DFT results

ordered Hf1.5Zr0.5N (C2/m, no. 12), interstitial fluorine atom (F_i); DFT (r2SCAN); F binding energy (one added atom): 3.71 eV; effective volume of one added fluorine atom: 6.7 Å³; net cell magnetic moment change ΔM for one added F atom: 0.00 Bohr magnetons
In2Sc4O9 (P-3c1, no. 165), interstitial fluorine atom (F_i); DFT (r2SCAN) (remark: with the framework broken); F binding energy (one added atom): 0.07 eV